First-principles data

Crystal & Symmetry & Method & Result \\
\hline
AlYLa & I4mm & r²SCAN & states at the Fermi level per eV per atom of its element (La 5d) 0.81; states at the Fermi level per eV per atom of its element (La 4f) 0.11; states at the Fermi level per eV per atom of its element (Y 4d) 0.78; states at the Fermi level per eV per atom of its element (Al 3p) 0.26 \\
Au$_5$Hf & Cmmm & r²SCAN & states at the Fermi level per eV per atom of its element (Hf 5d) 1.05; states at the Fermi level per eV per atom of its element (Au 5d) 0.11 \\